Crystal; Symmetry; Method; Result; lab value
SiC; P63mc; r²SCAN; "optical permittivity ε_opt 6.61; ionic permittivity 3.32; refractive index 2.57; birefringence magnitude 0.041; reflectivity below the band gap 0.194; electronic dipole polarizability 3.21 Å³ per formula unit"; "SiC (phase not stated): refractive index = 2.654, size of the birefringence = 0.043 (visible); SiC (zincblende, F-43m): electronic permittivity = 6.48"
Nd2Zr2O7 (neodymium zirconate); Fd-3m; r²SCAN; "optical permittivity ε_opt 4.44; ionic permittivity 28.9; refractive index 2.11; birefringence magnitude 0.000; reflectivity below the band gap 0.127; electronic dipole polarizability 19.6 Å³ per formula unit"; -
PuH2CP2O6; C2/m; HSE06; "optical permittivity ε_opt 3.27; refractive index 1.81; birefringence magnitude 0.146; reflectivity below the band gap 0.083; electronic dipole polarizability 14.4 Å³ per formula unit"; -
Ba3B6O11F2; P21; HSE06; "optical permittivity ε_opt 2.68; refractive index 1.64; birefringence magnitude 0.047; reflectivity below the band gap 0.058; electronic dipole polarizability 22.8 Å³ per formula unit"; -
KN5; Pnma; r²SCAN; "optical permittivity ε_opt 2.23; ionic permittivity 1.91; refractive index 1.49; birefringence magnitude 0.131; reflectivity below the band gap 0.039; electronic dipole polarizability 6.41 Å³ per formula unit"; -
Ba3SnO5; I4/mcm; HSE06; "optical permittivity ε_opt 3.66; refractive index 1.91; birefringence magnitude 0.013; reflectivity below the band gap 0.098; electronic dipole polarizability 18.6 Å³ per formula unit"; -
LaBiO3; R-3; r²SCAN; "optical permittivity ε_opt 4.87; ionic permittivity 21.2; refractive index 2.21; birefringence magnitude 0.082; reflectivity below the band gap 0.142; electronic dipole polarizability 11.6 Å³ per formula unit"; -
Ag(AsF6)F; Imma; r²SCAN and HSE06; "optical permittivity ε_opt 2.36; refractive index 1.54; birefringence magnitude 0.377; reflectivity below the band gap 0.045; electronic dipole polarizability 10.3 Å³ per formula unit; highest polar longitudinal optical phonon frequency 774 1/cm"; -
Mg2CoF6; R3; HSE06; "optical permittivity ε_opt 1.99; refractive index 1.41; birefringence magnitude 0.019; reflectivity below the band gap 0.029; electronic dipole polarizability 6.40 Å³ per formula unit"; -
SrCuScSe2S; Cmcm; HSE06; "optical permittivity ε_opt 6.87; refractive index 2.62; birefringence magnitude 0.180; reflectivity below the band gap 0.200; electronic dipole polarizability 20.5 Å³ per formula unit"; -
Si(PO4)(OH); C2/c; HSE06; "optical permittivity ε_opt 2.74; refractive index 1.66; birefringence magnitude 0.032; reflectivity below the band gap 0.061; electronic dipole polarizability 6.19 Å³ per formula unit"; -
Mn2SnF8; C2/m; r²SCAN+U and HSE06; "optical permittivity ε_opt 2.33; ionic permittivity 7.99; refractive index 1.53; birefringence magnitude 0.026; reflectivity below the band gap 0.043; electronic dipole polarizability 10.2 Å³ per formula unit"; -
LaFeTeO6; P-31c; HSE06; "optical permittivity ε_opt 3.82; refractive index 1.95; birefringence magnitude 0.127; reflectivity below the band gap 0.104; electronic dipole polarizability 14.2 Å³ per formula unit"; -
ThV2O7·2H2O; P-1; r²SCAN; "optical permittivity ε_opt 3.63; ionic permittivity 7.47; refractive index 1.91; birefringence magnitude 0.100; reflectivity below the band gap 0.097; electronic dipole polarizability 21.1 Å³ per formula unit"; -
NaGaSiO4; P6_3; HSE06; "optical permittivity ε_opt 2.50; refractive index 1.58; birefringence magnitude 0.019; reflectivity below the band gap 0.051; electronic dipole polarizability 7.19 Å³ per formula unit"; -
cubic cadmium peroxide; -; HSE06; "optical permittivity ε_opt 3.52; refractive index 1.88; birefringence magnitude 0.000; reflectivity below the band gap 0.093; electronic dipole polarizability 4.09 Å³ per formula unit"; -
Mg3Si4O10(O2); Cc; HSE06; "optical permittivity ε_opt 2.39; refractive index 1.55; birefringence magnitude 0.038; reflectivity below the band gap 0.046; electronic dipole polarizability 17.3 Å³ per formula unit"; -
FeOCl-type titanium nitride bromide; -; r²SCAN and r²SCAN+rVV10; "optical permittivity ε_opt 7.79; ionic permittivity 29.2; refractive index 2.79; birefringence magnitude 1.017; reflectivity below the band gap 0.223; electronic dipole polarizability 9.05 Å³ per formula unit"; -
W2SeS3; Pm; HSE06; "optical permittivity ε_opt 10.6; refractive index 3.25; birefringence magnitude 1.295; reflectivity below the band gap 0.281; electronic dipole polarizability 20.5 Å³ per formula unit"; -
SrGaTaO5; C2/c; HSE06; "optical permittivity ε_opt 3.66; refractive index 1.91; birefringence magnitude 0.048; reflectivity below the band gap 0.098; electronic dipole polarizability 12.2 Å³ per formula unit"; -
PdGeO4; C2/m; HSE06; "optical permittivity ε_opt 5.47; refractive index 2.34; birefringence magnitude 0.902; reflectivity below the band gap 0.161; electronic dipole polarizability 9.45 Å³ per formula unit"; -
Rb3Mo2Br9; P6_3/mmc; HSE06; "optical permittivity ε_opt 3.41; refractive index 1.85; birefringence magnitude 0.078; reflectivity below the band gap 0.089; electronic dipole polarizability 47.6 Å³ per formula unit"; -
Al2TeS4; I4/m; HSE06; "optical permittivity ε_opt 6.09; refractive index 2.47; birefringence magnitude 0.533; reflectivity below the band gap 0.179; electronic dipole polarizability 25.2 Å³ per formula unit"; -
SrCa2Bi2; P-3m1; r²SCAN and r²SCAN+rVV10; "optical permittivity ε_opt 8.02; ionic permittivity 5.23; refractive index 2.83; birefringence magnitude 0.133; reflectivity below the band gap 0.229; electronic dipole polarizability 31.4 Å³ per formula unit"; -